Simulation summary

Calculations on a polar orthorhombic Hf$_{0.5}$Zr$_{0.5}$O$_2$(111) thin film (space group Pca2_1) with platinum (111) top and bottom electrodes shorted together (6 cation planes thick, ordered alloy, fcc Pt strained to fit the film, abrupt single-domain model, polarization counted from cubic fluorite, with 1/2 O removed and 1/2 N added for each outermost cation at its top interface, polarized away from the top interface) with TASK on r2SCAN+rVV10 geometries (remark: not checked against measurements) yield an out-of-plane electric field in the film (negative when opposite to the polarization) of 2.1 MV/cm.